DFT (PBEsol) gives Lu2Ir3Ga (space group R-3m) a basal-plane ρλ of 17.65 10⁻¹⁶ Ω m², a bulk resistivity × MFP, c direction of 8.755 10⁻¹⁶ Ω m², a Poisson's ratio (Voigt–Reuss–Hill average) of 0.322, a polycrystalline longitudinal sound velocity of 4.245 km s⁻¹, a polycrystalline transverse sound velocity of 2.177 km s⁻¹ and a Debye temperature derived from elastic moduli of 282.4 K.
r2SCAN meta-GGA gives LaPdAl (space group P6̄m2, hexagonal) (on the lattice of LaPdGa) a basal-plane ρλ of 11.88 10⁻¹⁶ Ω m² and a bulk resistivity × MFP, c direction of 11.33 10⁻¹⁶ Ω m².
DFT (PBEsol) gives LaZnGa2 (space group R-3m) (on the lattice of LaAuGa2) a basal-plane ρλ of 20.39 10⁻¹⁶ Ω m² and a bulk resistivity × MFP, c direction of 17.29 10⁻¹⁶ Ω m².
DFT (PBEsol) predicts that Ti₃TaIn₂ (space group P3̄m1, trigonal) has a basal-plane ρλ of 18.06 10⁻¹⁶ Ω m², a bulk resistivity × MFP, c direction of 22.60 10⁻¹⁶ Ω m², a Poisson's ratio (Voigt–Reuss–Hill average) of 0.319, a polycrystalline longitudinal sound velocity of 4.841 km s⁻¹, a polycrystalline transverse sound velocity of 2.494 km s⁻¹ and a Debye temperature derived from elastic moduli of 318.4 K.
r2SCAN meta-GGA predicts that Y₂PTe (space group R3̄m, rhombohedral) has a basal-plane ρλ of 16.49 10⁻¹⁶ Ω m² and a bulk resistivity × MFP, c direction of 44.59 10⁻¹⁶ Ω m².
r2SCAN meta-GGA gives ZrRh2Pd (space group P4/mmm) a basal-plane ρλ of 7.702 10⁻¹⁶ Ω m² and a bulk resistivity × MFP, c direction of 8.602 10⁻¹⁶ Ω m².
DFT (PBEsol) predicts that LaMgGa₂Al (space group I4̄m2, tetragonal) has a basal-plane ρλ of 19.63 10⁻¹⁶ Ω m², a bulk resistivity × MFP, c direction of 10.77 10⁻¹⁶ Ω m², a Poisson's ratio (Voigt–Reuss–Hill average) of 0.238, a polycrystalline longitudinal sound velocity of 4.935 km s⁻¹, a polycrystalline transverse sound velocity of 2.893 km s⁻¹ and a Debye temperature derived from elastic moduli of 346.6 K.
r2SCAN meta-GGA gives RuRh₃ (space group P4/mmm, tetragonal) a basal-plane ρλ of 3.553 10⁻¹⁶ Ω m² and a bulk resistivity × MFP, c direction of 4.497 10⁻¹⁶ Ω m².